Simulation summary

Q: What does r2SCAN+U give for Cr<sub>3</sub>F<sub>7</sub> (C2/m)?
A: The formation energy is -2.8 eV atom⁻¹.

Task: estimate the PBE result for cubic Laves phase Al<sub>2</sub>Y.
Answer: cell volume per atom 20 Å³/atom

Q: What does r2SCAN give for Ga<sub>3</sub>PtIr<sub>2</sub>La<sub>3</sub> (P-62m)?
A: The magnetic moment is 0.0 μB per atom.

Q: What does r2SCAN+D4 give for LiGeI<sub>3</sub> (R3m)?
A: The cell volume per atom is 35 Å³/atom.